Simulation summary

compound, symmetry, system, method, remark, result
Si dangling bond (backed by three Si) with added F near the interface of nitrided SiO2 on Si(001), -, "in the silicon, 1.4 Å away from interface 1", HSE06 hybrid DFT, "one site in one model; the site was built around H, so may be tight; a lower structure may be missing; not checked against measurements", "E(products) − E(reactants) for passivation by atom exchange with molecular F2, with εF at silicon midgap -4.82 eV; E(products) − E(reactants) for passivation by HF yielding 1/2 H2, with εF at silicon midgap -1.92 eV"
ferroelectric LiTaO3, R3c, Mg replacing Li, r2SCAN meta-GGA, -, no. of unpaired electrons for defect charge +1 0.0; no. of unpaired electrons for defect charge 0 1
gaseous HfCl3(NEtMe)⁻, -, "doublet, anion of: trichloro(ethylmethylamido)hafnium", ωB97X-D3(BJ), -, q_Hirshfeld(Hf) 0.37 e; Hirshfeld partial charge on each chlorine atom -0.36 e; net charge on the NEtMe moiety from Hirshfeld population analysis -0.31 e; unpaired spin population on hafnium from Hirshfeld analysis 0.80; Hirshfeld spin population per Cl atom 0.04; Hirshfeld ρ_spin(NEtMe) 0.08
"amorphous mixed oxide of indium, gallium and zinc in the atomic proportions 1:3:6", -, "Ga atom (bonded to 4 O at 1.78 to 1.92 Å), defect-free quenched configuration #2", HSE06 on r2SCAN geometries, such values missed their lab check; a learned potential made the glass, quadrupole interaction constant C_Q of the ⁷¹Ga nucleus -22.7 MHz
"amorphous mixed oxide of indium, gallium and zinc in the atomic proportions 1:3:2", -, "O atom (bonded to 1 Ga and 2 Zn; 2.84 Å from the defect) at interstitial H (charge +1; as a hydroxyl; nearest metals Zn at 2.4 Å, Zn at 2.5 Å, In at 2.6 Å, Ga at 2.6 Å and In at 2.7 Å)", r2SCAN meta-GGA, such values missed their lab check; a learned potential made the glass, ¹⁷O NMR quadrupolar coupling parameter C_Q 4.01 MHz; quadrupolar asymmetry parameter ηQ 0.55
"SiO2(101) (α-cristobalite, single SiOH: 4.9 nm⁻²)", -, "surface O atom (bonded to H and Si, and to Zr of the adsorbate; level with the adsorbate-free surface's top heavy atom) beside the adsorbed product of the step O-Zr(NMe2)3* + NH3 → O-Zr(NH2)(NMe2)2* + HNMe2 (earlier: Zr(NMe2)4 binds at O-H and loses NMe2 as HNMe2), θ = 0.61 nm⁻²", HSE06 ΔSCF on r2SCAN+rVV10 geometries, "its lab check passed, but had no case like this; the product may have lower forms", O 1s XPS binding energy referred to the vacuum level of the surface before adsorption and calibrated to a single measured peak 538.96 eV; XPS chemical shift of O 1s from the substrate component 1.01 eV
anatase TiO2 with 5 Sn for Ti in 8 formula units, -, "one quasi-random cell, stress-free", HSE06 on r2SCAN+rVV10 geometries, the same calculation in r2SCAN+rVV10 missed its lab check; these methods wrongly put other TiO2 phases below rutile, energy relative to rutile 68.3 meV per formula unit
bare molybdenum (110) substrate, -, "band of the in-plane vibration of H bonded to three Mo (the higher in wavenumber of 2 such; one mode per cell) at the reacting site before the step Cl* + H* → HCl (earlier: HCl dissociates at a bond to H), cell area 1.1 nm²", rev-vdW-DF2, not checked against measurements, "integrated IR absorption intensity per cell, polarised along the surface normal 0.2 km/mol"